DFT results

Crystal & Case & Method & Remark & log10(uptake rate on Cl-terminated Si / uptake rate on SiO2) at 400 °C (lower bound) & log10(uptake rate on Cl-terminated Si / uptake rate on SiO2) at 500 °C (lower bound) & log10(uptake rate on Cl-terminated Si / uptake rate on SiO2) at 600 °C (lower bound) & log₁₀ of the Cl-terminated Si to SiO2 uptake-rate ratio at 400 °C (upper limit) & log₁₀ of the Cl-terminated Si to SiO2 uptake-rate ratio at 500 °C (upper limit) & log₁₀ of the Cl-terminated Si to SiO2 uptake-rate ratio at 600 °C (upper limit) \\
\hline
Si(100)-(2×1), with one Cl on each dimer atom versus amorphous SiO2 with 4.1 OH per nm² & initial uptake of Si2H6 with no inhibitor, precursor at 10 Pa & transition-state theory on r2SCAN+rVV10 (no better than guessing on published processes) & this method missed its lab check on sticking probabilities; first steps on ideal surfaces, not a film's selectivity; one patch of a glass that a learned potential made; the limits are for a further step that takes 1 s or no time; the slab has a lower form; this approach missed its lab check on selectivity; uptake on Cl-terminated Si is rough & -8.3 & -7.1 & -6.1 & -2.3 & -1.9 & -1.5 \\